Task: estimate the r²SCAN result for a substitutional silicon impurity at the gallium site (Si_Ga) (12-fold site) in Y7Ga3N2 (space group P2/m) (1 out of 6).
Answer: lattice constant a 4.741 Å, lattice constant b 4.589 Å, lattice constant c 12.19 Å, mean distance from the doped site to its 12 nearest neighbours 3.324 Å and change in volume per atom -0.886 %